| compound | space group | method | elastic constant C44 [GPa] | elastic constant C55 [GPa] | elastic constant C66 [GPa] | elastic constant C15 [GPa] | elastic constant C25 [GPa] | elastic constant C35 [GPa] |
|---|---|---|---|---|---|---|---|---|
| monoclinic CaInF5 | C2/c | r2SCAN meta-GGA | 24.7 | 54.4 | 11.6 | 56.9 | -19.8 | -18.1 |